Calculated properties

At the r²SCAN+rVV10 level, SrF (P4/nmm) shows a F 2p PDOS per atom integrated over occupied states of 5.8 and a fluorine 2p band centre (filled states only, Fermi level at zero) of -7.90 eV.